bare (0001)-oriented cobalt surface, surface Co atom (bonded to 9 Co, and to Cl of the adsorbate; level with the adsorbate-free surface's top heavy atom; one of 6 alike) beside reacted SOCl2 (split into S (on Co), O (on Co) and 2 × Cl (on Co)), adsorbed at an areal density of 1.19/nm² by PBEsol ΔSCF on r2SCAN+rVV10 geometries (remark: other products may be lower; about the mean of a spin-split line) -> core-level Co 2p3/2 binding-energy shift (relative to the substrate's own line) -0.18 eV